DFT results

compound, case, theory, remark, quadrupole coupling C_Q of ⁶⁷Zn [MHz], field-gradient asymmetry η
amorphous ternary oxide containing gallium and zinc in a mole ratio of 1 to 5, "Zn atom (bonded to 4 O; 3.98 Å from the defect) at an O vacancy (charge 0; the missing O was bonded to 4 Zn; nearest metals Zn at 1.5 Å, Zn at 1.5 Å, Zn at 1.9 Å, Zn at 2.4 Å and Zn at 3.4 Å)", r2SCAN meta-GGA, such values missed their lab check; a learned potential made the glass, -17.6, 0.78
amorphous In-Zn oxide (In:Zn = 1:2), "Zn atom (bonded to 4 O at 1.94 to 2.04 Å), defect-free, quenched sample 3", r2SCAN meta-GGA, such values missed their lab check; a learned potential made the glass, 35.2, 0.12